Computed values

Ta$_{3}$Ti$_{2}$WN$_{6}$ [P3, trigonal], (0001)-plane biaxial strain: -1.2%
functional: DFT-PBE
(0001) out-of-plane strain: 0.527 %

GeTi3O8 [R3m], +3.6% biaxial strain in the (0001) plane
functional: GFN1-xTB (tight binding)
remark: doubtful
harmonic average of the effective mass of holes over crystal directions: 2.533 m_0